Calculated properties

Calculations on trigonal CaPtRhO6 (P-31c) with r²SCAN yield a magnetic moment per atom of 0.3 μB/atom.

With r²SCAN, we obtain for tetragonal CoRh (P4/mmm) a fractional change in magnetic moment per fractional change in volume of 0.48 and a bulk modulus B of 225 GPa.

Calculations on tetragonal LaAu2AlSn (P4/nmm) with r²SCAN yield a volume per atom of 22 Å3/atom.

With r²SCAN, we obtain for cubic Y3Ni6Si2 (Im-3m) a K_0 of 129 GPa.